Calculations on Be5Ti (space group P6/mmm) with rMS-RPBEl yield a formation energy per atom of -0.2 eV per atom. With SevenNet-0+D3(BJ) (machine-learned potential), we obtain for Bi1 Li1 Ru1 Zr1 (space group F-43m, #216) an elastic tensor component C11 of 128.0 GPa, an elastic tensor component C12 of 134.0 GPa and an elastic tensor component C44 of 34.91 GPa. With PET-OMat-S (machine-learned potential), we obtain for Ba1 Ge1 P1 Ru2 (space group I4mm, #107) a lowest zone-centre optic mode frequency (negative when imaginary) of 82.33 cm⁻¹. With SevenNet-0 (machine-learned potential), we obtain for Ca2TaNO3 (space group Cmcm) (on the lattice of Sr2TaNO3) (remark: without LO-TO splitting) a highest-frequency Γ mode without LO–TO splitting of 854 cm⁻¹.